Pd3Ag in Pm-3m, (001)-plane biaxial strain: -2.25% by MVS (remark: doubtful) -> mean Fermi velocity 3.018 10⁵ m/s
TiRu3 in Pm-3m by rSCAN -> volume 14.0 Å³ per atom
Ba2AuSb in P4/mmm by HSE06 -> density of states within about 0.2 eV of the Fermi level 0.226 states/eV per atom, mean Fermi velocity 7.123 10⁵ m/s
NbWSSe3 in P3m1 by HISS -> computed band gap 0.00 eV
Tl2InH3F6 in C2/m by PET-MAD-S 1.6 (machine-learned potential) -> formation energy -1.77 eV per atom
ordered AlP0.5As0.5 in Pmc21, at a pressure of 6 GPa by GGA-PBEsol -> volume 20.3 Å³ per atom
ε-TiO, (10-10)-plane biaxial strain: -2.4% by GGA-PBEsol -> lowest optical phonon at the zone centre (negative if imaginary) 259.5 cm⁻¹
Cd3PbSeTe3 in R3m by r²SCAN -> computed smallest direct gap 1.208 eV
RbNaMg2P2 in P4mm by LDA+SOC -> hole mass (harmonic mean over directions) 0.723 m_e
La2PtCuZn4 in Amm2 by GGA-PBEsol -> formation energy -0.49 eV per atom
FrAgCu2Te2 in C2/m by r²SCAN -> formation energy -0.34 eV per atom
B2 MnPd in Pm-3m, (110)-plane biaxial strain: -2% by PET-OMat-S (machine-learned potential) (remark: not the ground state) -> lowest optical phonon at the zone centre (negative if imaginary) 189.6 cm⁻¹
Sc2PdAg in P4/mmm by r2SCAN+rVV10 -> formation energy -0.60 eV per atom
CaIn2Zn2 in Fmmm by LDA -> computed band gap 0.00 eV
CaPbCl4 in P4/mmm by LDA -> bulk modulus 50 GPa
Ca3Sn2GeTe6 in P1 by GGA-PBEsol -> bulk modulus 38 GPa